Relaxed structures from a DFT study of interstitial H in amorphous In-Ga-Sn oxide (In:Ga:Sn = 1:1:1)

They can include metastable forms and reference structures, such as a clean host or a free molecule. Learned potentials proposed many of the starting structures, and made any amorphous part.

A periodic cell (Ga19HIn19O95Sn19, charge -1), relaxed in HSE06:
153
Lattice="12.4554 0 0 0 12.4554 0 0 0 12.4554" pbc="T T T"
O 7.533 2.918 0.027
O 0.175 6.909 0.033
H 9.525 10.779 0.024
O 5.921 0.488 0.1
In 10.285 6.759 0.129
O 5.154 4.761 0.192
Sn 0.423 8.959 0.436
O 0.941 11.034 0.521
O 2.576 3.818 0.763
O 7.114 6.428 0.839
O 0.318 1.266 0.895
O 8.893 0.62 0.955
Sn 1.425 5.509 0.971
O 4.222 11.049 0.955
In 7.918 11.131 1.176
In 10.812 12.416 1.435
In 4.727 6.447 1.501
O 11.223 8.497 1.483
O 7.122 9.109 1.777
In 4.895 0.432 1.926
In 8.182 2.258 1.993
O 1.595 8.983 2.022
In 2.469 10.851 2.03
O 2.977 1.217 2.12
O 9.665 6.402 2.141
O 2.748 6.186 2.25
Ga 2.826 3.013 2.363
O 12.378 5.683 2.377
O 4.249 8.373 2.396
O 9.746 10.878 2.383
Ga 0.873 1.112 2.671
Sn 7.779 6.025 2.712
O 6.492 11.584 2.709
O 6.138 1.815 2.843
O 7.706 4.057 2.875
Sn 5.57 9.727 2.859
O 1.091 2.91 3.138
O 10.57 3.188 3.055
Sn 11.225 7.386 3.109
O 5.784 5.861 3.204
O 11.555 0.66 3.305
O 1.338 11.929 3.378
O 4.078 11.103 3.469
In 2.524 7.903 3.566
Sn 12.09 4.254 3.74
O 8.743 1.262 3.82
O 3.784 3.669 3.759
In 5.951 3.62 4.024
O 9.725 8.394 4.116
Ga 9.674 10.3 4.104
O 0.434 7.814 4.275
In 6.967 0.356 4.439
Sn 10.418 1.876 4.632
O 10.95 5.999 4.645
O 5.957 8.865 4.625
O 7.77 6.438 4.654
O 1.172 5.142 4.875
O 8.18 11.079 4.875
O 3.64 6.809 5.043
O 2.734 9.449 5.148
In 0.253 11.764 5.132
Sn 3.161 4.893 5.217
O 11.157 10.399 5.208
Ga 3.673 11.107 5.257
O 6.496 2.129 5.481
O 11.569 3.403 5.476
In 5.78 6.86 5.488
O 5.194 4.684 5.734
Sn 9.317 7.111 5.685
Sn 0.104 6.612 5.868
O 5.407 11.704 5.858
O 11.458 0.774 5.959
In 6.894 10.024 6.035
O 2.251 11.976 6.025
O 9.374 2.484 6.473
O 10.99 7.877 6.588
O 7.891 8.215 6.655
Ga 2.83 8.493 6.691
O 9.193 5.357 6.751
Ga 7.617 2.227 6.921
O 1.744 7.037 6.944
O 2.903 4.305 7.086
O 4.631 8.522 7.077
Ga 11.034 9.955 7.072
Sn 10.677 3.885 7.238
O 12.41 11.302 7.336
O 11.879 5.512 7.437
O 9.254 10.312 7.48
O 7.296 0.501 7.561
In 4.854 3.654 7.729
O 6.295 6.249 7.659
Ga 11.831 0.812 7.793
Ga 5.46 12.449 7.787
O 4.54 1.599 8.019
O 6.959 3.564 7.978
Sn 1.939 11.571 7.993
O 2.021 9.498 8.13
O 6.61 10.318 8.112
O 3.978 11.234 8.099
O 1.254 0.985 8.243
O 11.884 2.68 8.283
Sn 7.945 5.314 8.37
In 2.392 5.808 8.563
Sn 8.122 8.855 8.609
In 11.119 7.013 8.725
O 11.481 9.097 8.71
Sn 4.847 9.451 8.812
In 8.599 11.923 8.796
O 9.023 7.082 8.888
O 10.484 0.389 9.018
O 9.504 4.139 9.015
Ga 1.167 2.667 9.22
O 4.301 5.017 9.323
Ga 5.479 6.518 9.333
O 3.801 7.51 9.41
O 0.759 7.165 9.519
O 1.103 4.542 9.575
O 6.416 8.223 9.659
Sn 0.723 9.201 9.737
Ga 4.181 1.392 9.935
O 2.917 2.746 9.903
O 1.081 11.19 9.886
O 5.544 12.449 9.879
O 8.792 10.161 9.979
O 6.905 5.503 10.194
O 8.322 0.837 10.494
O 11.091 5.887 10.572
O 4.219 9.795 10.631
O 5.394 2.599 10.733
Ga 10.111 4.294 10.735
Ga 10.16 0.968 10.782
O 0.624 1.734 10.787
Ga 0.531 5.799 10.849
O 3.15 0.17 11.176
Ga 3.415 7.899 11.213
In 3.743 4.091 11.281
O 11.681 9.289 11.293
Ga 6.82 1.574 11.353
O 10.625 2.667 11.418
O 1.859 8.854 11.421
Ga 9.868 9.714 11.386
Sn 1.063 12.381 11.505
O 2.486 6.007 11.609
Sn 4.938 11.424 11.554
O 8.975 8.155 11.819
O 11.272 12.327 11.784
O 9.084 5.07 12.02
O 6.714 10.468 11.964
Sn 7.065 4.796 12.067
Ga 12.344 2.64 12.2
O 4.924 7.555 12.163
In 6.875 8.406 12.191
O 0.13 4.41 12.285

A periodic cell (Ga19HIn19O95Sn19, charge -1), relaxed in r2SCAN:
153
Lattice="12.4554 0 0 0 12.4554 0 0 0 12.4554" pbc="T T T"
O 0.156 6.802 0.038
O 6.054 0.418 0.122
In 10.236 6.827 0.168
O 5.106 4.669 0.305
Sn 0.41 8.897 0.434
O 1.019 10.906 0.438
O 7.285 6.408 0.532
O 0.683 1.084 0.764
O 2.571 3.766 0.782
O 4.093 11.15 0.864
In 7.785 11.614 0.851
O 10.559 1.92 0.983
Sn 1.303 5.355 1.003
In 4.564 6.432 1.467
O 11.201 8.413 1.462
In 9.234 3.384 1.583
In 4.832 0.341 1.978
O 7.036 8.436 1.994
In 2.474 10.673 2.043
In 10.219 0.234 2.134
O 1.482 8.876 2.071
O 9.6 6.41 2.183
O 2.951 1.204 2.286
O 2.634 6.132 2.272
O 4.119 8.445 2.325
Ga 2.825 3.005 2.403
O 7.581 4.322 2.369
O 12.289 5.629 2.412
O 10.042 10.73 2.504
Ga 0.961 1.007 2.599
Sn 7.597 6.462 2.587
O 6.546 11.398 2.597
O 5.976 1.72 2.92
Sn 5.628 9.594 2.86
O 1.036 2.929 3.035
O 5.684 5.922 3.121
Sn 11.183 7.362 3.137
O 1.307 11.782 3.337
O 10.412 3.444 3.362
O 4.118 11.068 3.423
O 11.729 0.843 3.507
In 2.462 7.853 3.591
O 8.982 1.141 3.65
O 3.82 3.71 3.736
In 6.05 3.679 3.805
Sn 12.173 4.253 3.861
In 7.074 0.433 4.235
O 9.657 8.347 4.162
Ga 9.679 10.244 4.187
O 0.384 7.825 4.32
O 7.71 6.352 4.621
O 10.95 5.976 4.72
O 5.919 8.857 4.678
Sn 10.44 1.911 4.793
O 1.221 5.191 4.917
O 8.178 11.121 4.875
O 3.64 6.872 5.112
O 2.709 9.45 5.133
In 0.239 11.743 5.111
Sn 3.235 4.922 5.203
Ga 3.646 11.116 5.192
O 6.756 2.252 5.307
O 11.17 10.329 5.281
O 11.709 3.345 5.603
In 5.831 6.89 5.634
O 5.274 4.709 5.667
Sn 9.253 7.03 5.687
O 5.356 11.72 5.838
Sn 0.075 6.641 5.928
O 11.357 0.648 6.043
In 6.867 10.079 6.034
O 2.255 11.995 6.007
O 9.406 2.493 6.529
Ga 2.877 8.419 6.626
O 10.91 7.848 6.661
O 7.746 8.114 6.652
O 9.158 5.316 6.79
Ga 7.625 2.24 6.886
O 1.707 7.058 7.002
O 2.968 4.361 7.09
O 4.668 8.486 7.078
Ga 11.032 9.927 7.11
Sn 10.708 3.885 7.325
O 7.248 0.496 7.445
O 0.01 11.237 7.362
O 11.894 5.507 7.507
O 9.201 10.199 7.457
Ga 5.405 0.049 7.671
In 4.924 3.773 7.705
Ga 11.855 0.735 7.808
O 6.201 6.125 7.778
O 4.552 1.68 7.992
O 6.983 3.499 8.036
Sn 1.967 11.562 7.99
O 6.58 10.286 8.133
O 1.267 0.977 8.238
O 2.161 9.466 8.152
O 4.006 11.3 8.156
O 11.828 2.591 8.349
Sn 7.928 5.278 8.437
In 2.338 5.755 8.601
Sn 8.044 8.803 8.604
In 8.465 11.855 8.707
In 11.09 7.038 8.767
O 11.496 9.127 8.762
Sn 4.759 9.424 8.819
O 10.433 0.207 8.883
O 8.979 7.067 8.951
O 9.499 4.16 9.057
Ga 1.042 2.557 9.37
O 4.258 4.953 9.429
O 3.776 7.459 9.419
Ga 5.453 6.452 9.49
O 1.02 4.469 9.608
O 0.743 7.117 9.551
O 6.391 8.173 9.735
Sn 0.811 9.178 9.735
O 5.639 0.076 9.903
Ga 4.21 1.446 9.874
O 1.196 11.168 9.931
O 2.79 2.635 10.049
O 8.666 10.166 9.99
O 6.94 5.427 10.288
O 8.266 0.794 10.379
Ga 10.105 0.963 10.513
O 11.006 5.929 10.609
O 4.19 9.805 10.631
O 0.352 1.423 10.778
O 5.364 2.635 10.777
Ga 10.127 4.288 10.775
Ga 0.453 5.721 10.877
O 10.665 2.598 11.016
O 3.316 0.224 11.15
Ga 6.787 1.541 11.245
Ga 3.329 7.692 11.234
Ga 10.019 9.854 11.167
O 11.738 9.228 11.257
In 3.68 4.026 11.355
O 1.881 8.761 11.445
Sn 4.959 11.405 11.518
O 2.453 5.916 11.627
O 10.477 11.772 11.561
Sn 1.389 12.371 11.596
O 9.089 8.414 11.903
O 4.894 7.444 12.111
In 6.917 8.3 12.119
Sn 7.001 4.632 12.166
O 6.591 10.315 12.151
Ga 12.079 2.378 12.338
O 7.71 2.807 12.321
O 0.038 4.203 12.294
O 9.313 4.843 12.335
H 9.852 11.925 12.31

A periodic cell (Ga19HIn19O95Sn19, charge -1), relaxed in HSE06:
153
Lattice="12.4554 0 0 0 12.4554 0 0 0 12.4554" pbc="T T T"
O 0.169 6.799 0.03
O 6.033 0.416 0.141
O 5.104 4.709 0.246
In 10.244 6.828 0.169
Sn 0.426 8.893 0.437
O 1.026 10.905 0.433
O 7.294 6.379 0.532
O 0.661 1.08 0.765
O 2.586 3.786 0.785
O 4.072 11.155 0.876
In 7.756 11.625 0.86
O 10.525 1.923 0.967
Sn 1.305 5.356 0.989
In 4.562 6.43 1.474
O 11.23 8.387 1.462
In 9.237 3.416 1.567
In 4.816 0.32 2.004
O 7.015 8.399 2.011
In 10.194 0.249 2.14
O 1.505 8.889 2.066
In 2.452 10.697 2.057
O 2.627 6.151 2.243
O 9.598 6.419 2.176
O 2.947 1.205 2.268
Ga 2.821 3.001 2.394
O 12.298 5.621 2.404
O 4.132 8.426 2.357
O 7.622 4.298 2.461
O 10.108 10.753 2.534
Ga 0.945 1.017 2.598
Sn 7.601 6.419 2.589
O 6.528 11.366 2.609
O 5.968 1.684 2.941
Sn 5.623 9.572 2.884
O 1.04 2.93 3.037
O 5.694 5.893 3.101
Sn 11.191 7.347 3.133
O 10.438 3.435 3.337
O 4.103 11.052 3.435
O 1.303 11.808 3.355
O 11.717 0.858 3.499
In 2.468 7.849 3.594
O 8.993 1.134 3.678
O 3.819 3.702 3.726
In 6.053 3.638 3.822
Sn 12.18 4.254 3.85
In 7.096 0.418 4.227
O 9.7 8.352 4.166
Ga 9.707 10.248 4.194
O 0.392 7.799 4.306
O 7.712 6.402 4.617
O 10.959 5.979 4.709
O 5.912 8.852 4.699
Sn 10.452 1.924 4.786
O 1.223 5.178 4.913
O 8.178 11.103 4.868
O 3.659 6.834 5.077
O 2.716 9.424 5.144
In 0.232 11.761 5.121
Sn 3.237 4.905 5.191
Ga 3.638 11.093 5.207
O 6.759 2.21 5.315
O 11.179 10.348 5.312
O 11.694 3.366 5.588
In 5.818 6.865 5.59
O 5.275 4.677 5.654
Sn 9.267 7.05 5.683
Sn 0.081 6.631 5.916
O 5.343 11.694 5.86
O 11.387 0.684 6.038
In 6.872 10.075 6.034
O 2.236 11.953 6.027
O 9.409 2.506 6.515
O 7.793 8.149 6.649
O 10.931 7.843 6.654
Ga 2.846 8.449 6.671
O 9.171 5.332 6.77
Ga 7.634 2.226 6.89
O 1.723 7.036 6.98
O 2.978 4.352 7.069
O 4.635 8.496 7.104
Ga 11.034 9.944 7.136
Sn 10.712 3.888 7.314
O 12.438 11.267 7.4
O 7.238 0.5 7.486
O 11.889 5.509 7.491
O 9.214 10.222 7.488
Ga 5.391 0.036 7.676
In 4.92 3.747 7.686
O 6.23 6.15 7.724
Ga 11.846 0.746 7.816
O 4.557 1.67 8.01
O 6.986 3.521 7.997
Sn 1.947 11.559 8.01
O 2.092 9.474 8.148
O 6.591 10.291 8.124
O 3.987 11.288 8.17
O 1.264 0.974 8.254
O 11.84 2.607 8.336
Sn 7.938 5.291 8.396
In 2.348 5.746 8.581
Sn 8.056 8.807 8.597
In 8.458 11.853 8.732
In 11.097 7.032 8.751
O 11.49 9.115 8.774
Sn 4.798 9.434 8.826
O 10.397 0.257 8.882
O 8.987 7.072 8.929
O 9.505 4.185 9.039
Ga 1.046 2.557 9.376
O 4.273 4.952 9.384
Ga 5.454 6.463 9.417
O 3.781 7.451 9.423
O 0.746 7.123 9.535
O 1.042 4.476 9.599
O 6.388 8.177 9.689
Sn 0.795 9.176 9.749
O 5.611 0.058 9.932
Ga 4.209 1.438 9.892
O 1.193 11.161 9.948
O 8.665 10.151 9.994
O 2.795 2.635 10.058
O 6.938 5.441 10.235
O 8.241 0.79 10.411
Ga 10.073 0.973 10.527
O 11.022 5.935 10.597
O 4.2 9.802 10.625
O 0.36 1.43 10.788
O 5.362 2.633 10.783
Ga 10.142 4.299 10.757
Ga 0.471 5.735 10.861
O 10.66 2.604 11.006
O 3.298 0.217 11.163
Ga 3.347 7.7 11.23
Ga 10.013 9.843 11.176
Ga 6.771 1.546 11.28
In 3.67 4.041 11.334
O 11.739 9.235 11.275
O 1.877 8.747 11.438
Sn 4.938 11.399 11.537
O 2.457 5.915 11.61
O 10.449 11.768 11.553
Sn 1.379 12.373 11.601
O 9.084 8.409 11.925
Sn 6.979 4.656 12.091
O 4.891 7.484 12.151
In 6.916 8.306 12.189
O 6.576 10.314 12.164
Ga 12.066 2.379 12.339
O 7.682 2.85 12.324
O 0.052 4.198 12.288
O 9.329 4.852 12.318
H 9.843 11.917 12.308

A periodic cell (Ga19HIn19O95Sn19, charge -1), relaxed in r2SCAN:
153
Lattice="12.4554 0 0 0 12.4554 0 0 0 12.4554" pbc="T T T"
O 6.177 0.353 0.132
O 7.633 2.863 0.142
In 10.274 6.776 0.139
O 0.183 6.899 0.067
O 5.13 4.688 0.24
Sn 0.37 9.011 0.522
O 7.151 6.394 0.671
O 4.102 10.971 0.683
O 2.5 3.777 0.809
H 4.165 10.017 0.903
Sn 1.347 5.457 1.033
O 0.151 10.991 1.009
In 7.963 11.534 1.048
O 9.126 0.82 1.133
O 12.277 1.309 1.108
In 4.649 6.434 1.445
O 11.187 8.447 1.517
In 10.896 12.092 1.487
O 3.089 1.138 1.797
In 4.972 0.338 1.947
O 1.75 9.213 1.947
In 2.183 11.294 1.907
In 8.594 2.54 2.143
O 7.182 8.454 2.093
O 2.675 6.275 2.25
O 9.601 6.405 2.155
O 4.289 8.488 2.251
O 9.535 10.732 2.292
Ga 2.798 2.849 2.354
O 12.276 5.615 2.397
O 6.534 11.415 2.624
O 7.632 4.274 2.703
Sn 7.634 6.407 2.67
Ga 0.388 1.26 2.848
O 6.113 1.753 2.913
Sn 5.751 9.572 2.936
Sn 11.146 7.347 3.133
O 1.05 2.925 3.176
O 10.545 3.089 3.164
O 5.679 5.948 3.16
O 4.026 11.189 3.296
In 2.532 8.069 3.472
O 1.357 12.301 3.511
O 11.325 0.481 3.589
O 3.751 3.651 3.706
Sn 12.028 4.255 3.834
In 5.97 3.717 3.909
O 8.63 1.426 3.997
Ga 9.621 10.269 4.062
O 0.395 7.827 4.236
O 9.648 8.363 4.162
In 6.875 0.446 4.479
O 10.91 5.958 4.696
O 7.687 6.401 4.699
O 5.9 8.915 4.777
O 8.179 11.148 4.821
Sn 10.337 1.807 4.87
O 1.131 5.148 4.896
O 3.549 6.929 5.025
Sn 3.149 4.966 5.123
O 2.743 9.53 5.097
Ga 3.655 11.207 5.1
O 11.113 10.391 5.183
In 0.216 11.79 5.206
O 6.412 2.302 5.519
O 11.572 3.343 5.568
O 5.182 4.806 5.653
In 5.781 6.923 5.67
Sn 9.256 7.05 5.726
O 5.408 11.751 5.765
Sn 0.085 6.648 5.875
O 2.287 12.03 6.015
In 7.013 10.087 6.07
O 11.387 0.717 6.192
Ga 2.863 8.426 6.546
O 9.37 2.485 6.631
O 10.945 7.868 6.614
O 7.823 8.159 6.695
O 9.195 5.328 6.835
Ga 7.578 2.269 6.919
O 2.938 4.383 7.029
O 1.684 7.089 6.972
O 4.629 8.345 7.075
Ga 11.02 9.92 7.057
O 0.026 11.191 7.336
O 7.357 0.449 7.361
Sn 10.717 3.874 7.367
O 11.916 5.513 7.482
O 9.218 10.279 7.474
In 4.913 3.77 7.613
Ga 5.518 12.436 7.71
O 6.277 6.172 7.765
Ga 11.843 0.766 7.987
O 4.681 1.652 7.951
Sn 2.014 11.558 7.965
O 6.969 3.543 8.071
O 2.224 9.458 8.145
O 6.551 10.236 8.099
O 4.056 11.271 8.082
O 1.273 0.969 8.282
O 11.874 2.645 8.464
Sn 7.968 5.286 8.485
In 2.388 5.808 8.556
Sn 8.068 8.824 8.649
O 11.526 9.114 8.721
In 11.142 7.03 8.771
Sn 4.721 9.389 8.761
In 8.537 11.949 8.792
O 9.034 7.084 8.968
O 9.527 4.101 9.106
O 10.546 0.187 9.201
Ga 1.209 2.604 9.34
O 4.293 4.989 9.36
Ga 5.475 6.482 9.456
O 3.782 7.491 9.466
O 1.165 4.503 9.641
O 0.812 7.163 9.566
Sn 0.81 9.221 9.746
O 5.919 12.436 9.726
Ga 4.434 1.498 9.806
O 6.423 8.179 9.757
O 2.992 2.685 9.932
O 1.278 11.199 9.885
O 8.673 10.195 10.002
O 6.926 5.474 10.284
O 8.3 0.938 10.43
O 11.114 5.852 10.575
O 4.314 9.827 10.613
O 5.524 2.643 10.786
Ga 10.193 4.197 10.817
O 3.663 0.223 10.947
Ga 10.05 0.789 10.925
O 0.75 1.595 10.921
Ga 0.538 5.781 10.88
Ga 10.002 9.865 11.233
In 3.712 4.074 11.314
Ga 3.331 7.796 11.273
O 11.753 9.263 11.256
Ga 6.914 1.632 11.414
O 10.654 2.486 11.417
Sn 5.24 11.405 11.358
O 1.894 8.928 11.505
Sn 1.742 12.336 11.575
O 2.489 5.989 11.666
O 9.107 8.362 11.893
O 10.106 11.61 11.915
Sn 7.085 4.69 12.137
O 9.16 5 12.075
O 4.909 7.543 12.135
Ga 12.352 2.541 12.237
In 6.97 8.274 12.158
O 6.788 10.326 12.23
O 0.069 4.344 12.28

A periodic cell (Ga19HIn19O95Sn19, charge -1), relaxed in HSE06:
153
Lattice="12.4554 0 0 0 12.4554 0 0 0 12.4554" pbc="T T T"
In 10.266 6.773 0.136
O 0.191 6.89 0.056
O 6.149 0.353 0.167
O 7.617 2.91 0.177
O 5.138 4.745 0.163
Sn 0.375 9.001 0.524
O 7.185 6.359 0.683
O 4.084 10.97 0.694
O 2.529 3.808 0.826
H 4.148 10.025 0.931
Sn 1.352 5.46 1.018
O 9.092 0.815 1.142
O 12.242 1.311 1.097
O 0.123 10.957 1.069
In 7.922 11.553 1.099
In 4.638 6.43 1.442
O 11.202 8.407 1.508
In 10.877 12.086 1.472
O 3.063 1.138 1.807
O 1.758 9.197 1.94
In 2.143 11.278 1.93
In 4.925 0.311 1.979
O 7.159 8.42 2.112
In 8.615 2.544 2.156
O 2.668 6.299 2.217
O 9.596 6.397 2.153
O 4.287 8.483 2.282
O 9.516 10.742 2.295
Ga 2.78 2.848 2.356
O 12.284 5.602 2.388
O 6.495 11.379 2.647
Sn 7.636 6.333 2.68
Ga 0.358 1.259 2.834
O 7.651 4.23 2.809
O 6.057 1.707 2.959
Sn 5.745 9.544 2.962
O 5.685 5.904 3.122
Sn 11.151 7.328 3.125
O 1.027 2.918 3.162
O 10.545 3.094 3.161
O 3.985 11.193 3.307
In 2.53 8.057 3.481
O 1.32 12.306 3.516
O 11.296 0.493 3.575
O 3.731 3.639 3.715
Sn 12.032 4.257 3.825
In 5.95 3.667 3.933
O 8.622 1.427 4.003
Ga 9.632 10.274 4.066
O 0.397 7.804 4.224
O 9.685 8.368 4.156
In 6.872 0.44 4.498
O 10.919 5.961 4.683
O 7.681 6.455 4.693
O 5.899 8.903 4.794
O 8.175 11.139 4.821
Sn 10.329 1.819 4.859
O 1.129 5.14 4.891
O 3.576 6.886 4.988
Sn 3.144 4.951 5.124
O 2.76 9.503 5.105
Ga 3.648 11.192 5.113
O 11.115 10.409 5.196
In 0.202 11.812 5.216
O 6.417 2.275 5.54
O 11.552 3.358 5.547
O 5.176 4.776 5.648
In 5.752 6.901 5.646
Sn 9.268 7.07 5.714
O 5.404 11.742 5.771
Sn 0.09 6.643 5.864
O 2.266 11.992 6.027
In 7.013 10.08 6.062
O 11.402 0.755 6.172
O 9.37 2.501 6.616
O 10.965 7.867 6.6
Ga 2.836 8.468 6.601
O 7.877 8.199 6.691
O 9.207 5.348 6.81
Ga 7.586 2.264 6.935
O 1.712 7.06 6.939
O 2.942 4.364 7.017
O 4.606 8.355 7.091
Ga 11.028 9.935 7.073
Sn 10.725 3.878 7.348
O 7.355 0.459 7.403
O 12.453 11.236 7.357
O 11.91 5.518 7.463
O 9.241 10.3 7.502
In 4.908 3.737 7.598
O 6.304 6.191 7.707
Ga 5.516 12.412 7.732
Ga 11.845 0.777 7.974
O 4.692 1.637 7.978
O 6.97 3.569 8.043
Sn 2.001 11.551 7.979
O 2.134 9.466 8.123
O 6.579 10.273 8.078
O 4.043 11.235 8.081
O 1.278 0.965 8.291
O 11.891 2.658 8.437
Sn 7.978 5.303 8.44
In 2.398 5.801 8.536
Sn 8.098 8.837 8.637
O 11.535 9.101 8.721
In 11.151 7.027 8.755
Sn 4.802 9.386 8.77
In 8.532 11.947 8.811
O 9.046 7.093 8.946
O 9.535 4.125 9.07
O 10.516 0.237 9.178
Ga 1.226 2.602 9.341
O 4.305 4.995 9.308
Ga 5.483 6.49 9.384
O 0.818 7.165 9.548
O 3.799 7.493 9.47
O 1.191 4.506 9.63
O 6.412 8.196 9.649
O 5.897 12.405 9.745
Ga 4.453 1.493 9.835
Sn 0.803 9.216 9.757
O 3.012 2.69 9.947
O 1.289 11.188 9.895
O 8.685 10.188 10.006
O 6.93 5.493 10.229
O 8.281 0.921 10.474
O 11.134 5.852 10.558
O 4.336 9.825 10.606
O 5.551 2.636 10.8
Ga 10.204 4.212 10.778
Ga 10.046 0.802 10.911
O 0.77 1.599 10.924
Ga 0.558 5.79 10.867
O 3.661 0.222 10.966
In 3.705 4.105 11.289
Ga 3.371 7.827 11.269
O 11.756 9.27 11.266
Ga 10.004 9.877 11.252
O 10.656 2.501 11.388
Sn 5.229 11.402 11.383
Ga 6.92 1.636 11.479
O 1.892 8.912 11.499
Sn 1.746 12.332 11.582
O 2.503 5.996 11.654
O 9.107 8.375 11.925
O 10.152 11.633 11.896
O 9.155 5.018 12.017
Sn 7.081 4.711 12.069
Ga 12.346 2.538 12.222
O 4.932 7.598 12.181
O 0.102 4.336 12.266
In 6.996 8.297 12.316
O 6.796 10.343 12.251
